- FeAs2 (Pnnm): Boltzmann equation in PBEsol mean κ_L at 300 K (BTE, PBEsol) 38.22 W/(m·K)